Simulation summary

According to DFT-r2SCAN, nickel aluminum silicide (NiAlSi) (I4/mmm) has a density of 4.57 g/cm³, an energy above competing phases of 25 meV/atom, a cohesive energy of 4.77 eV/atom and a states at Fermi level of 0.29 per eV per atom.
According to DFT-r2SCAN, GeSi (R-3m) has a density of 3.91 g/cm³, an energy above competing phases of 14 meV/atom and a cohesive energy of 4.26 eV/atom.
At the r2SCAN+rVV10 level, Ir3SbS4 (C2) shows a density of 10.16 g/cm³ and a cohesive energy of 5.19 eV/atom.
At the DFT-r2SCAN level, silver mercury indium sulfide (AgHg2InS4) (Cm) shows a density of 6.15 g/cm³, an energy above competing phases of 36 meV/atom and a cohesive energy of 2.62 eV/atom.
At the DFT-r2SCAN level, europium gallium germanide (Eu2Ga3Ge) (P6/mmm) shows a density of 6.92 g/cm³, an energy above competing phases of -13 meV/atom, a cohesive energy of 3.48 eV/atom and a states at Fermi level of 0.58 per eV per atom.
According to DFT-r2SCAN, NaCaSbO4 (Pmc21) has a density of 4.65 g/cm³, an energy above competing phases of 10 meV/atom and a cohesive energy of 4.68 eV/atom.
At the DFT-r2SCAN level, TlICl4 (Imma) shows a density of 3.46 g/cm³ and a cohesive energy of 2.05 eV/atom.
At the DFT-PBE level, NbReNi2B2 (Pmc21) shows a density of 10.94 g/cm³, an energy above competing phases of 38 meV/atom, a cohesive energy of 6.57 eV/atom and a states at Fermi level of 0.43 per eV per atom.
According to DFT-PBE, nickel iron sulfide (NiFeS15) (P1) has a density of 1.91 g/cm³, an energy above competing phases of 86 meV/atom and a cohesive energy of 3.33 eV/atom.
At the r2SCAN+D4 level, CuSe2Br (P21/c) shows a density of 4.93 g/cm³ and an energy above competing phases of -25 meV/atom.
According to DFT-r2SCAN, LuMgNi2As2 (P63/mmc) has a density of 7.95 g/cm³, an energy above competing phases of 40 meV/atom, a cohesive energy of 4.31 eV/atom and a states at Fermi level of 0.40 per eV per atom.
At the DFT-r2SCAN level, the Nb-Os compound NbOs2 (P63/mmc) shows a density of 17.20 g/cm³, a cohesive energy of 7.48 eV/atom and a states at Fermi level of 0.839 per eV per atom.
According to DFT-PBE, BaSbBr (Pnma) has a density of 5.03 g/cm³ and a cohesive energy of 3.44 eV/atom.
Experiment gives Li2CeP2 (P-3m1) a density of 3.41 g/cm³ (anti-Ce2O2S (La2O3) type). At the DFT-r2SCAN level, Li2CeP2 (P-3m1) shows a density of 3.61 g/cm³, an energy above competing phases of 10 meV/atom and a cohesive energy of 3.93 eV/atom.
According to DFT-PBE, GdRh2GeSi (I4mm) has a density of 8.90 g/cm³, an energy above competing phases of -4 meV/atom, a cohesive energy of 5.69 eV/atom and a states at Fermi level of 0.40 per eV per atom.
Experimentally, NaAuF4 (I4/mcm) has a density of 5.88 g/cm³ (KBrF4 type, powder, X-ray density). At the DFT-PBE level, sodium gold fluoride (NaAuF4) (I4/mcm) shows a density of 5.46 g/cm³, an energy above competing phases of -80 meV/atom and a cohesive energy of 3.20 eV/atom.
According to DFT-r2SCAN, Ni3Fe2Te2O12 (R3) has a density of 6.14 g/cm³, an energy above competing phases of 39 meV/atom and a cohesive energy of 4.51 eV/atom.
According to DFT-r2SCAN, CsAsTeO6 (Imma) has a density of 5.96 g/cm³, an energy above competing phases of 33 meV/atom and a cohesive energy of 3.91 eV/atom.
According to DFT-r2SCAN, lithium cobalt iron oxide (Li4CoFe3O8) (R-3m) has a density of 4.54 g/cm³ and a cohesive energy of 4.81 eV/atom.
At the DFT-r2SCAN level, Na3Fe4As2P2 (I4/mmm) shows a density of 4.23 g/cm³, a cohesive energy of 3.51 eV/atom and a states at Fermi level of 0.52 per eV per atom.
At the r2SCAN+U level, manganese oxide (Mn3O5) (P-1) shows a density of 4.75 g/cm³ and an energy above competing phases of 16 meV/atom.
When WO3 (P21/c) is measured, the density is 7.16 g/cm³ (crystalline, approximate) and the cohesive energy is 2439.8 kJ/mol (standard enthalpy of atomisation at 298 K). At the DFT-PBE level, tungsten oxide (WO3) (Fd-3m) shows a density of 5.59 g/cm³, an energy above competing phases of 35 meV/atom and a cohesive energy of 6.58 eV/atom.
According to r2SCAN+rVV10, CaGdAgS3 (C2/c) has a density of 5.01 g/cm³, an energy above competing phases of 22 meV/atom and a cohesive energy of 4.98 eV/atom.
According to r2SCAN+D3, lithium lutetium oxide (LiLuO2) (I41/amd) has a density of 7.63 g/cm³ and an energy above competing phases of 8 meV/atom.